Computed values

With GGA-PBEsol, we obtain for the asymmetric 27.8° grain boundary (2 -8 7)/(-10 4 1) (Σ13) in bcc W (remark: not checked against measurements) a γGB of 2.71 J/m^2.
With r²SCAN, we obtain for the (321) twin boundary in C11b WSi2 (remark: not checked against measurements) a γGB of 1.558 J/m^2 and a V_exc per unit area of 0.26 angstrom.
Calculations on the Σ59 (553)[1-10] symmetric tilt grain boundary in rock-salt MgO with GGA-PBEsol (remark: not checked against measurements) yield a γGB of 2.253 J/m^2.
Calculations on the Σ77 (645)[11-2] symmetric tilt grain boundary in fcc Al with RPBE (remark: the same calculation in r2SCAN missed its lab check) yield a γGB of 0.438 J/m^2.
With r²SCAN, we obtain for the (42-61) twin boundary in WC-type WC (remark: not checked against measurements; a lower structure may exist) a γGB of 4.102 J/m^2 and a V_exc per unit area of 0.36 angstrom.
Calculations on the (110) twin boundary in monoclinic HfO2 with GGA-PBEsol (remark: not checked against measurements; a lower structure may exist) yield a γGB of 0.550 J/m^2.
Calculations on the Σ79 (10 7 3)[-111] symmetric tilt grain boundary in fcc Cu with RPBE (remark: the same calculation in r2SCAN missed its lab check) yield a γGB of 0.793 J/m^2.
With r²SCAN, we obtain for the Σ67 (337)[1-10] symmetric tilt grain boundary in diamond-cubic Si (remark: not checked against measurements; a lower structure may exist; may depend on the cell's size) a γGB of 0.634 J/m^2 and a grain boundary expansion (excess volume per unit area) of 0.40 angstrom.
Calculations on the MnP-type NiSi 90° (1 0 0)/(0 1 0) asymmetric GB with GGA-PBEsol (remark: not checked against measurements) yield a γGB of 1.05 J/m^2.
Calculations on the asymmetric 26.5° grain boundary (7 -12 4)/(-13 -6 2) (Σ19) in fcc Rh with GGA-PBEsol (remark: not checked against measurements) yield a γGB of 1.92 J/m^2.
Calculations on the (31-44) twin grain boundary in WC-structured MoP with r²SCAN (remark: not checked against measurements) yield a γGB of 1.652 J/m^2 and a V_exc per unit area of 0.30 angstrom.
With GGA-PBEsol, we obtain for the (10-15) twin boundary of WC-structured TaN (remark: not checked against measurements) a γGB of 2.572 J/m^2.